Computed values

compound; symmetry; system; functional; remark; result; expt.
NaCu4Se3S; P3m1; -; PET-OMat-S (machine-learned potential); doubtful: the cell and its end members may not have kept one structure; formation energy referenced to the P-3m1 phases of NaCu4S4 and NaCu4Se4 26.93 meV atom⁻¹; -
CoPt2; Cmcm, #63; (001) face, film thickness 7.6 Å; r²SCAN; -; theoretical band gap 0.00 eV; -
ordered PbS0.2Se0.8; I4/m, #87; (110) face, film thickness 13.6 Å; N12; -; EA 3.35 eV; -
LiTaO3; Cmcm; Mo substituting for Ta, 1 in 6; HSE06@PBE; doubtful; theoretical widest band gap in the vicinity of the Fermi level 2.962 eV; undoped LiTaO3 (R3c): band gap = 4.6 eV
MnFe6Ga6; Immm; neutral Fe vacancy (site 2 of 2), 26-atom cell; r²SCAN; -; "mean outward displacement of first-shell atoms from the defect site -0.035 Å; maximum atomic displacement in the host lattice 0.088 Å"; -
alpha-NbPd3; -; Al_Pd defect (site 2 of 2), site fraction 1/27; r²SCAN; -; "unit-cell parameter a 3.880 Å; lattice parameter c 8.122 Å; avg. dopant–NN distance (12 neighbors) 2.776 Å; relative change in volume per atom 0.137 %"; -
PdAuBi4; P2_1/c, #14; (010) face, film thickness 6.8 Å; r²SCAN; -; specific surface energy 0.49 J m⁻²; -
In5Ga2As2Sb5; R3m, #160; V_Sb^{0} defect (site 2 of 5), 42-atom supercell; HSE; -; DOS within ~0.4 eV of E_F 0.175 states/eV per atom; -
CaNiSi2; P6_3/mmc, #194; -; HSE; doubtful: it includes the strain energy of another functional's geometry; E_form -0.57 eV/atom; -
CaPdO3; P6_322, #182; -; DD-r2SCANH; -; "theoretical widest band gap in the vicinity of the Fermi level 3.718 eV; theoretical electronic gap between occupied and empty levels 3.718 eV"; -
CrRu2; C2/m, #12; (100) face, film thickness 9.3 Å; HSE; -; theoretical band gap 0.00 eV; -
CaZn; Cmcm; neutral He interstitial, 24-atom cell; r²SCAN; -; maximum atomic displacement in the host lattice 0.081 Å; -